[r²SCAN] Zn3La (R-3m): average Bader charge of La = 1.21 e, average Bader charge of Zn = -0.40 e
[r²SCAN] Ir2In2B (Immm): average Bader charge of Ir = -0.92 e, average Bader charge of In = 0.78 e, average Bader charge of B = 0.27 e
[r²SCAN+rVV10] RhAg2Br6 (P-31m): average Bader charge of Ag = 0.58 e, average Bader charge of Rh = 0.75 e, average Bader charge of Br = -0.32 e
[r²SCAN+U] half-doped LSMO (I-42m): average Bader charge of Sr = 1.62 e, average Bader charge of La = 2.17 e, average Bader charge of Mn = 1.91 e, average Bader charge of O = -1.27 e
[r²SCAN] IrBaN (P4_2/mmc): average Bader charge of Ba = 1.36 e, average Bader charge of Ir = -0.11 e, average Bader charge of N = -1.25 e
[r²SCAN] Al5Co6W (Cmmm): average Bader charge of W = 0.25 e, average Bader charge of Co = -1.66 e, average Bader charge of Al = 1.95 e
[r²SCAN] Rh3Ho2Ge5 (Ibam): average Bader charge of Ho = 1.67 e, average Bader charge of Rh = -0.89 e, average Bader charge of Ge = -0.14 e
[r²SCAN] PdTaZr2 (P4/mmm): average Bader charge of Zr = 1.12 e, average Bader charge of Ta = -0.85 e, average Bader charge of Pd = -1.39 e
[r²SCAN+rVV10] N2H8TiP4O13 (P-1): average Bader charge of N = -1.17 e, average Bader charge of H = 0.51 e, average Bader charge of Ti = 2.46 e, average Bader charge of P = 3.87 e, average Bader charge of O = -1.51 e
[r²SCAN] BiGaPd6 (P4/mmm): average Bader charge of Pd = -0.23 e, average Bader charge of Ga = 0.68 e, average Bader charge of Bi = 0.73 e
[r²SCAN] ZrCoBi (F-43m): average Bader charge of Zr = 1.46 e, average Bader charge of Co = -0.91 e, average Bader charge of Bi = -0.55 e
[r²SCAN] Rh4Sb (I4/m): average Bader charge of Rh = -0.17 e, average Bader charge of Sb = 0.67 e